First-principles data

At the r2SCAN+rVV10 level, NaH<sub>2</sub>AsO<sub>4</sub>·H<sub>2</sub>O in P2<sub>1</sub>/m, no. 11 (remark: without LO-TO splitting) shows a highest optical phonon frequency at Γ of 3529 cm^-1.
At the r2SCAN with spin–orbit coupling level, CaMgSi in Pnma (remark: The undoped crystal's own electrons and holes change the coefficient by 10 μV/K or more up to 10¹⁸ per cm³ at 300 K, up to 10¹⁹ at 600 K and up to 10²⁰ at 900 K, and the second set's often at heavier doping and lower temperature too. Those values, of which some even have their sign reversed, hang on the gap, and on giving electrons and holes the same relaxation time. r2SCAN usually makes a gap too narrow. HSE06 gives these bands a gap of 0.29 eV) shows an electrical conductivity per relaxation time σ/τ of the undoped material at 300 K of 0.12 ×10¹⁸ per Ω m s, an electrical conductivity per relaxation time σ/τ of the undoped material at 600 K of 1.4 ×10¹⁸ per Ω m s and an electrical conductivity per relaxation time σ/τ of the undoped material at 900 K of 4.1 ×10¹⁸ per Ω m s.